Q: What does PET-OMAD-S+D3(BJ) (machine-learned potential) give for monoclinic Sc2YN3 (space group C2/m) (C2/m-ordered, unlike-pair fraction 44%)?
A: The energy relative to the C2/m order with 50% unlike pairs is -8.655 meV/atom.